compound	space group	system	theory	remark	result
antipolar orthorhombic (Pbca) ZrO2 with Si on 12.5% of the cation sites, with the dopants filling adjacent cation planes in turn, normal to the polar phase's c axis	-	stress-free, Zr28Si4O64 cell	r2SCAN	not checked against measurements	calculated bandgap (counting any defect levels) 4.0 eV
HfO2	P21/c	baddeleyite structure, axes a < b < c, β = 100°, in shear on (011) along [100], other stresses relaxed	r2SCAN	-	minimum eigenvalue of the acoustic tensor at 11.4% shear strain 34.5 GPa
InGaZnO4 with an amorphous structure	-	O atom (bonded to 1 In and 2 Ga; 3.88 Å from the defect) at interstitial H (charge +1; as a hydroxyl; nearest metals Ga at 2.5 Å, In at 2.7 Å, In at 2.8 Å, Ga at 3.1 Å and In at 3.1 Å)	r2SCAN	such values missed their lab check; a learned potential made the glass	¹⁷O quadrupolar coupling constant C_Q 4.83 MHz; asymmetry parameter of the nuclear quadrupole interaction 0.13
clean (0001) facet of Ru	-	trimethylaluminium adsorbed on a full inhibitor layer of (dimethylamino)trimethylsilane (bound by SiMe3(NMe2) → SiC5H14N* + ½ H2; 1.9 per nm²), 1.57 nm² cell, gas at 10 Pa	transition-state theory on optB88-vdW//r2SCAN+rVV10	not checked against measurements; the inhibitors move aside, over an unknown barrier; with estimated vibrations	log10 of the equilibrium site occupancy (fraction of sites) by the intact molecule at 250 °C, neglecting reactions -6.1
densified glassy SiO2	-	one H2 molecule, at one cell's lowest site, centred 2.76 Å from the nearest atom of the undisturbed glass, closest contact H to O 2.47 Å, at rest	r2SCAN+rVV10	the glass is a bond-switching model	Bader charge q_mol of the molecule 0.01 e; guest molecule bond length 0.746 Å; maximum atomic displacement of the glass 0.05 Å; strain energy of the glass network 0.00 eV
gaseous triethoxyborane (B(OEt)3)	-	B atom (bonded to 3 O), isolated molecule	RPBE ΔSCF on r2SCAN+rVV10 geometries	-	B 1s CEBE (vs. vacuum, calibrated to one measured line) 197.61 eV; XPS chemical shift of B 1s vs. B bonded to 3 Cl in BCl3(g) -2.37 eV
SiH3(NEt2) adsorbed on Ir(111), with a quarter layer of O in fcc hollows (2×2)	-	coverage 0.98 per nm², reacted: split into SiC4H11N (on Ir and O), OH (with O from the surface, unbound) and H (on Ir), 2 Si-H bonds opened	vdW-DF2	not checked against measurements; other products may be lower	reactive chemisorption energy, gas-phase reference (negative = exothermic) -2.91 eV
single Cr atom on freestanding pristine monolayer 1T-HfS2	-	where it lands	r2SCAN+rVV10	-	Bader charge on the Cr atom 0.99 e; μ_Cr (Hirshfeld) 3.96 μ_B; total spin moment of the cell 4 μ_B; shortest Cr-S distance 2.33 Å; shortest Cr-Hf distance 3.15 Å
bare Co(0001)	-	bis(ethylcyclopentadienyl)ruthenium adsorbed on a full inhibitor layer of butanal (bound by butanal → C4H7O* + ½ H2; 6.1 per nm²), less one molecule per cell,, 1.47 nm² cell, gas at 10 Pa	transition-state theory on optB88-vdW//r2SCAN+rVV10	not checked against measurements; the reference layer relaxed to a lower form; with estimated vibrations	log10 of the equilibrium site occupancy (fraction of sites) by the intact molecule at 250 °C, neglecting reactions -8.3
hydrogenated amorphous silicon nitride (a-SiN:H, 20 at.% H, Si44N62H26 supercell)	-	reaction Si-H + CH3OH → Si-OCH3 + H2 of one molecule with one Si-H bond, mean over 3 typical bonds	r2SCAN on r2SCAN+rVV10 geometries	the same calculation in r2SCAN+rVV10 missed its lab check on reaction energies; the glass is a bond-switching model	energy change on reaction (starting from the free gas and the empty glass, by-product lost to the gas phase, negative if energetically favoured) -0.28 eV
CH3NCH(ads) → CH3N(ads) + CH(ads) on mixed-terminated (N/Ti) TiN(100)	-	-	harmonic transition-state theory on r2SCAN+rVV10//rev-vdW-DF2	the same calculation in rev-vdW-DF2 missed its lab check on barriers	log10 of the forward rate coefficient in s⁻¹ at 200 °C -4.5; log10 of the forward rate coefficient in s⁻¹ at 300 °C -1.5; log10 of the forward rate coefficient in s⁻¹ at 400 °C 0.7; log10 of the site-normalized backward rate constant in s⁻¹ at unit coverages, 300 °C 6.5
an isolated pair of neutral Na and V atoms	-	lowest electronic state found, spin-unrestricted	scalar-relativistic MP2	unlike r2SCAN's	twice the total spin projection (2S_z) at 0.9 Å 0.00
Hf(0001) substrate with a pseudomorphic Ru coating	-	3 monolayers	r2SCAN+rVV10	the slab's magnetism may be an artefact	electronic work function (EWF) 4.44 eV; minimum interatomic distance between the first monolayer and substrate Hf 2.63 Å; top-layer spin magnetic moment per atom (Hirshfeld, absolute value) 1.86 μ_B; top-layer d-band center, εd − EF -1.33 eV
gas-phase reaction BiH3 → BiH + H2	-	-	ωB97M-V//PBE0-D3(BJ)	not checked against measurements; spin-orbit coupling is treated only roughly	reaction enthalpy at 298 K 17.0 kJ mol⁻¹; Gibbs free energy of reaction at 298 K and 1 bar -14 kJ mol⁻¹; Gibbs free energy of reaction at 500 K and 1 bar -36 kJ mol⁻¹; Gibbs free energy of reaction at 700 K and 1 bar -58 kJ mol⁻¹
Hf0.5Zr0.5O2:Ga (Pca2₁, 6.25% cation-site substitution, 1.56% of O sites vacant for charge balance)	-	(001) film at -3% biaxial strain, one quasi-random Hf15Zr15Ga2O63 cell, single domain, axis 1 the long one and 3 along the polarization as counted from fluorite	r2SCAN+rVV10	not checked against measurements; functionals disagree widely	effective d33 of a film clamped by its substrate, along the film normal -0.06 pm/V
wurtzite GaN doped with 33.3% Sc on the cation sites	-	(0001) film at 0% biaxial strain, one quasi-random Ga32Sc16N48 cell, uniform polarization reversal through the layered hexagonal structure	r2SCAN	not checked against measurements	barrier height for polarization switching 324.3 meV per formula unit; relative energy of the reversed state (initial state = 0, dopants not redistributed) 0.6 meV per formula unit
amorphous GaZnO_x (Ga/Zn = 1/2)	-	Zn atom (bonded to 4 O; 3.60 Å from the defect) at an O vacancy holding one H (charge -1; as H on metal; the missing O was bonded to 1 Ga and 3 Zn; nearest metals Zn at 1.5 Å, Zn at 1.6 Å, Zn at 1.8 Å, Zn at 2.0 Å and Zn at 3.3 Å)	HSE06 on r2SCAN geometries	such values missed their lab check; a learned potential made the glass; metals trap two of the electrons, and in HSE06 such forms are almost never as stable as charge +1	⁶⁷Zn quadrupolar coupling constant C_Q -22.9 MHz
O vacancy in amorphous Ga–Zn–O with a cation ratio Ga:Zn of 2:1	-	mean over O sites bonded to 1 Ga + 2 Zn	r2SCAN	a learned potential made the glass; not checked against measurements	ΔE vs the average O site for the +2 charge state -0.21 eV
the gas-phase reaction Si(NEtMe)4 + H2O → Si(NEtMe)3(OH) + HNEtMe	-	-	transition-state theory on r2SCAN-D4//PBE0-D3(BJ)	not checked against measurements; the barrier from the reactants' complex may be much higher	log10 of the rate per molecule in s⁻¹ at a co-reactant partial pressure of 100 Pa and 200 °C -9.6; log10 of the rate per molecule in s⁻¹ at a co-reactant partial pressure of 100 Pa and 300 °C -7.6; log10 of the rate per molecule in s⁻¹ at a co-reactant partial pressure of 100 Pa and 400 °C -6.2
gaseous GaMe3(PH3)	-	name: trimethyl(phosphine)gallium	r2SCAN-D4//ωB97X-D3(BJ)	not checked against measurements; the ion is at best metastable	VDE (anion) 1.01 eV
β-Si3N4	-	vanadium dopant on a silicon site, net spin 0 μB at charge +1 and 1 μB at charge 0	r2SCAN	such energies were too low in their lab check	vertical PL energy, conduction band electron captured by the defect at q = +1 3.40 eV; E_opt (vertical), electron photoionization to the conduction band from charge 0 4.67 eV; vertical transition energy for radiative hole capture, initial charge state 0 0.32 eV; E_abs for hole photoemission to the valence band from q = +1 (vertical) 1.59 eV
ligand-exchange pathway from RuF5 + AlCl3 to RuClF4 + AlCl2F in the gas phase	-	-	ωB97M-V//ωB97X-D3(BJ)	not checked against measurements	enthalpy of reaction at 298 K -83.4 kJ mol⁻¹; Gibbs free energy change for the reaction at 100 °C and 1 bar -85.7 kJ mol⁻¹; Gibbs free energy change for the reaction at 200 °C and 1 bar -86.4 kJ mol⁻¹; Gibbs free energy change for the reaction at 300 °C and 1 bar -87.1 kJ mol⁻¹; Gibbs free energy change for the reaction at 400 °C and 1 bar -87.9 kJ mol⁻¹
amorphous InGaO_x (In/Ga = 3/1)	-	In atom (with a share of the trapped electrons; neighbours O at 2.11, 2.12 and 2.13 Å; nearest metal Ga at 2.59 Å; 3.33 Å from the defect) at interstitial H (charge -1; as a hydroxyl; nearest metals Ga at 2.5 Å, In at 2.6 Å, In at 2.9 Å, Ga at 3.0 Å and In at 3.1 Å)	r2SCAN	a learned potential made the glass; metals trap two of the electrons, and in HSE06 such forms are almost never as stable as charge +1	ns(defect) − ns(no defect) within the same atom's sphere 0.17
Nb on Mo's site in free-standing monolayer 2H-MoSe2	-	-	rev-vdW-DF2	a lower bound, as the guest's own compounds aren't counted; not checked against measurements	E^f(q = 0) at the Mo-rich limit, Nb chemical potential set by bulk bcc Nb -0.37 eV; E^f(q = 0) at the Se-rich limit, Nb chemical potential set by bulk bcc Nb -2.21 eV
amorphous Al2O3 with 7.2 OH per nm²	-	reaction O-H* + MoO2Cl2 → O-MoO2Cl* + HCl at a full inhibitor layer of butylphosphonic acid (bound by BuPO3H2 + OH* → PC4H10O3* + H2O; 5.4 per nm²), 1.11 nm² cell, gas at 10 Pa	transition-state theory on rev-vdW-DF2//r2SCAN+rVV10	not checked against measurements; from a constrained structure, not a true saddle; one patch of a glass that a learned potential made; the final products' energy is unknown; the reference layer relaxed to a lower form; the slab has a lower form; with estimated vibrations	log10 of the site-normalized net reaction rate in s⁻¹ at 250 °C, with competing channels neglected -54.3; log10 of the site-normalized net reaction rate in s⁻¹ at 400 °C, with competing channels neglected -42.3; log10 of the site-normalized net reaction rate in s⁻¹ at 550 °C, with competing channels neglected -34.6
otherwise H-covered Si(110)	-	reaction SiH2Cl* + H* → SiH2* + HCl(g) (elimination from an adsorbed fragment; the group's Cl leaves with the other site's H) at two bonded surface atoms (Ge-SiH2Cl and Ge-H), 1.25 nm² cell	HSE06-D3(BJ)//r2SCAN+rVV10	not checked against measurements; the path's product lies well above the lowest	reaction energy with products at infinite separation 2.88 eV
Mo((CH3)3CN)(N(CH3)2) adsorbed on Mo(110)	-	-	rev-vdW-DF2	-	Bader charge on the adsorbate (net) -0.98 e; ΔΦ_ads at an area of 1.12 nm² per adsorbate -1.34 eV; wavenumber of the stiffest harmonic adsorbate mode 2996 cm-1
gas-phase reaction WCl5 + cyclo[OSiH2OSiH2] → W(OSiH2OSiH2Cl)Cl4	-	second reactant: a molecular model of a siloxane ring of two Si; surface modeled: silica	r2SCAN-D4//ωB97X-D3(BJ)	not checked against measurements; strong spin-orbit coupling is left out	enthalpic barrier at 298 K from infinitely separated reactants along the doublet reaction path -51.3 kJ mol⁻¹
hexagonal SiC	P63mc, #186	substitutional S on the Si site at the (3,1) single Shockley stacking fault on the (0001) plane, 4H polytype, Zhdanov numbers counted towards the Si face, charge 0	r2SCAN (VASP)	-	V_rel (far from the fault) 3.9 Å3
clean (110) face of GeO2 in the rutile structure	-	-	r2SCAN ΔSCF on r2SCAN+rVV10 geometries	its lab check passed, but had no case like this; a 3p hole stands in for the 3d one	binding energy Eb of the 3d5/2 level of interior germanium approximately 6 Å deep (with respect to the vacuum level, aligned to one measured peak) 38.53 eV
H2O adsorbed on fluorinated wurtzite ZnO(10-10), with 11.9 F per nm²	-	coverage 0.75 per nm², intact	r2SCAN+rVV10	the surface is metastable, as it has a lower form	Bader charge on the adsorbate (net, positive for electron loss) 0.05 e; ΔE_vac on adsorption -0.14 eV
O vacancy occupied by a single H atom in amorphous In-Ga-Zn-O (In:Ga:Zn = 4:2:3)	-	mean over sites	HISS	a learned potential made the glass; not checked against measurements; leaves out sites that trap nothing, so probably too deep for the whole film; some of its traps are shallow in r2SCAN, and may ionise in a larger cell	(-/+) defect level below the bottom of the conduction band -0.54 eV; (+1/-1) charge transition level below the conduction band minimum, after any downhill hop in each charge state -0.62 eV